Within r2SCAN+rVV10, MeOH adsorbed on α-cristobalite SiO2(101) with 2.4 OSiMe3 and 2.4 OH per nm² (adsorbed without dissociation, 0.61/nm²) (remark: one of several forms of this termination) is found to have a shortest O-H···O hydrogen bond length, from surface H to acceptor O of 1.71 angstrom, a largest adsorption-induced change in O-H bond length of 0.008 angstrom, a largest adsorption-induced change in C-O bond length of 0.007 angstrom and a largest adsorption-induced change in C-H bond length of -0.006 angstrom.
Within RPBE-D3//r2SCAN+rVV10, InMe3 adsorbed on chlorinated monoclinic HfO2(-111), with 2.3 terminal Cl and 6.9 bridging Cl per nm² (coverage 0.76 per nm², intact) (remark: not checked against measurements; at best metastable, as a reacted form is lower in r2SCAN+rVV10) is found to have an adsorption energy, negative when adsorption is favourable of -0.49 eV.